formula	space group	case	functional	remark	result	measured
monoclinic hafnium oxide	-	P = 7.5 GPa	WC	doubtful	hole mass (harmonic mean over directions) 1.500 m_e	-
Hf3N2	R3m	+1.5% biaxial strain in the (0001) plane	MACE-MPA-0 (machine-learned potential)	-	volume 14.2 Å³ per atom	-
HfPtSe₄	C2/m	-	r²SCAN+D3(BJ)	-	shortest distance from Se to its first shell of neighbours 2.540 Å; longest distance from Se to its first shell of neighbours 2.665 Å	-
AlTaO₄ (aluminum tantalate)	Cmmm	-	PET-OMAD-S (machine-learned potential)	without LO-TO splitting	top optical phonon 831 cm⁻¹	-
Sr₂NCl (strontium nitride chloride)	R3̄m	+1% (0001) biaxial strain	GGA-PBEsol	without LO-TO splitting	top optical phonon 378 cm⁻¹	-
TaIrO₄	Pmn2₁	-	GGA-PBEsol	-	energy of formation -1.82 eV per atom	-
NaFeSn₂O₆	C2/c	+0.8% (001) biaxial strain	MACE-MPA-0 (machine-learned potential)	not the ground state	energy relative to the unstrained cell 0.539 meV/atom; mean in-plane stress, positive in tension 0.744 GPa	-
half-Heusler TiNiSi	-	-	GGA-PBEsol	-	elastic constant C44 108.8 GPa; Poisson's ratio (Hill average) 0.254; longitudinal speed of sound in a polycrystal 7.554 km/s; transverse speed of sound in a polycrystal 4.336 km/s; elastic Debye temperature 595.0 K	-
antifluorite rubidium telluride	Fm3̄m	-	PBE+D2	-	lowest optical phonon at the zone centre (negative if imaginary) 80.77 cm⁻¹; mean electronic relative permittivity 3.475; long-wavelength refractive index (mean over directions) 1.864; birefringence (extraordinary less ordinary index) 0.000	-
calcite-type magnesium carbonate	-	uniaxially strained by +3.6% along [112̄0]	GGA-PBE	-	energy relative to the unstrained cell 7.031 meV/atom; uniaxial stress, positive in tension 6.671 GPa	-
rock-salt NaBr	Fm-3m	-1.2% biaxial strain in the (001) plane	PBE+D3(BJ)	-	calculated smallest direct gap 4.309 eV	unstrained NaBr (NaCl structure, Fm-3m): band gap 7.5 eV
InBPAs	R3m	-	PBE+D3(BJ)	-	energy of formation 0.12 eV per atom	-